{"compound": "trigonal Ta₂Nb₂BC", "space_group": "P-3m1, #164", "system": "(10-10) slab, 8.1 Å film", "method": "LDA", "avg. NN distance r_NN [Å]": 2.155, "slab thickness between the outermost nuclei [Å]": 6.708, "shortest interatomic distance [Å]": 2.089}
{"compound": "SiGe5", "space_group": "I-4m2", "system": "(100) surface, 4.0 Å film, hydrogen-capped", "method": "HSE06@PBE", "computed lowest direct bandgap [eV]": 2.732}
{"compound": "BaCl₂", "system": "film, in (110) orientation,, about 10 Å thick, with Ca for the outermost Ba", "method": "PBEsol+D3(BJ)", "ionization potential (IP) [eV]": 6.6}
{"compound": "rhombohedral CoNiSi₄", "space_group": "R-3m, #166", "system": "neutral Si_Ni, 24-atom cell, from the pure elements", "method": "PBE", "remark": "doubtful: it includes the strain energy of another functional's geometry", "formation energy [eV]": 3.2}